Compound  System  Theory  Remark  Result
amorphous form of InGaZnO4  Ga atom (bonded to 4 O; 3.33 Å from the defect) at an O vacancy holding two H (charge 0; as two H on metals; the missing O was bonded to 1 Ga and 3 Zn; nearest metals Zn at 1.7 Å, Zn at 1.9 Å, Zn at 2.5 Å, Ga at 3.1 Å and In at 3.4 Å)  LAK on r2SCAN geometries  such values missed their lab check; a learned potential made the glass; the sign means little, as η is near 1  ⁷¹Ga C_Q -8.6 MHz
a-In–Ga–Zn–O with cation ratio In:Ga:Zn = 1:3:2  Ga atom (bonded to 5 O; 3.58 Å from the defect) at an O vacancy (charge 0; the missing O was bonded to 1 Ga and 3 Zn; nearest metals Zn at 1.4 Å, Ga at 1.6 Å, Zn at 2.0 Å, Zn at 2.0 Å and Ga at 3.1 Å)  LAK on r2SCAN geometries  such values missed their lab check; a learned potential made the glass  ⁷¹Ga C_Q 24.8 MHz
a-In–Ga–Zn–O with cation ratio In:Ga:Zn = 1:1:2  Ga atom (with a share of the trapped electrons; neighbours O at 1.87, 1.88 and 1.89 Å; nearest metal Ga at 2.55 Å; 1.83 Å from the defect) at an O vacancy (charge 0; the missing O was bonded to 2 Ga and 1 Zn; nearest metals Ga at 1.5 Å, Ga at 1.8 Å, Ga at 3.2 Å, Zn at 3.3 Å and Zn at 3.4 Å)  LAK on r2SCAN geometries  such values missed their lab check; a learned potential made the glass; includes a lasting rearrangement of the glass  ⁷¹Ga C_Q 12.8 MHz; quadrupole asymmetry parameter η 0.43